First-principles data

bond-breaking step CH3CH2I* → CH3CHI* + hydrogen adatom on ruthenium (0001) with a preadsorbed CH2CHCHCH2 density of 2.0 nm⁻², A = 1.02 nm²
functional: r²SCAN+rVV10//rev-vdW-DF2
remark: the same calculation in rev-vdW-DF2 missed its lab check on clean surfaces' barriers; only an estimate, as no saddle converged; the clean surface's value is doubtful; further bonds break past the saddle; the top lies below the separated reactants or products
change in transition-state energy from the clean surface, with both energies relative to the gas: 0.75 eV

the reaction CH3CH2I* → CH3CHI* + H* on Rh(111) precovered with 2.5 Me-amd per nm², 1.57 nm² cell, Me-amd: N,N'-dimethylacetamidinate
functional: rev-vdW-DF2
remark: this method missed its lab check on clean surfaces' barriers; the barrier may be too high, as the path starts above the reactants' lowest state; the clean surface's cell may differ in width; the clean surface's value is doubtful
change in transition-state energy from the clean surface, with both energies relative to the gas: 1.08 eV

HCOOH* dissociation to HCO* + OH* on Mo(110) with 2.3 acac/nm² preadsorbed, 1.75 nm² cell, acac: acetylacetonate
functional: RPBE//rev-vdW-DF2
remark: the layer has a lower arrangement that the search missed; the clean surface's cell may differ in width
change in transition-state energy from the clean surface, with both energies relative to the gas: 1.29 eV